Simulation summary

formula	symmetry	functional	result
La8RuCu2	C2/m	r²SCAN	average partial charge on lanthanum by Bader partitioning 0.66 e; average partial charge on ruthenium by Bader partitioning -2.03 e; average partial charge on copper by Bader partitioning -1.61 e
C12H6Br4	C2/c, #15	r²SCAN+rVV10	average partial charge on carbon by Bader partitioning -0.02 e; average partial charge on hydrogen by Bader partitioning 0.09 e; average partial charge on bromine by Bader partitioning -0.08 e
NbV8Mo3	P3m1, #156	r²SCAN	average partial charge on niobium by Bader partitioning 0.61 e; average partial charge on vanadium by Bader partitioning 0.07 e; average partial charge on molybdenum by Bader partitioning -0.38 e
Ba2FeAs2O6	C2/m, #12	r²SCAN+U	average partial charge on barium by Bader partitioning 1.59 e; average partial charge on iron by Bader partitioning 1.54 e; average partial charge on arsenic by Bader partitioning 1.64 e; average partial charge on oxygen by Bader partitioning -1.33 e
K2Ag3F8	P4/mmm, #123	r²SCAN	average partial charge on potassium by Bader partitioning 0.91 e; average partial charge on silver by Bader partitioning 1.21 e; average partial charge on fluorine by Bader partitioning -0.68 e
Ba2Pd2In	C2/c, #15	r²SCAN	average partial charge on barium by Bader partitioning 1.15 e; average partial charge on palladium by Bader partitioning -1.00 e; average partial charge on indium by Bader partitioning -0.30 e
YBi2	I4/mcm	r²SCAN+rVV10	average partial charge on yttrium by Bader partitioning 1.65 e; average partial charge on bismuth by Bader partitioning -0.82 e
HfTa2Al2	P4/mbm	r²SCAN	average partial charge on hafnium by Bader partitioning 1.14 e; average partial charge on tantalum by Bader partitioning -0.28 e
AmIrIn	P-62m, #189	r²SCAN	average partial charge on americium by Bader partitioning 1.21 e; average partial charge on iridium by Bader partitioning -1.52 e; average partial charge on indium by Bader partitioning 0.31 e
Ba3ReN4	Pmn2_1, #31	r²SCAN	average partial charge on barium by Bader partitioning 1.26 e; average partial charge on rhenium by Bader partitioning 2.20 e; average partial charge on nitrogen by Bader partitioning -1.49 e
Nb7Mo5	Cmmm, #65	r²SCAN	average partial charge on niobium by Bader partitioning 0.28 e; average partial charge on molybdenum by Bader partitioning -0.39 e
Fe7Ni	Im-3m, #229	r²SCAN	average partial charge on iron by Bader partitioning 0.06 e; average partial charge on nickel by Bader partitioning -0.43 e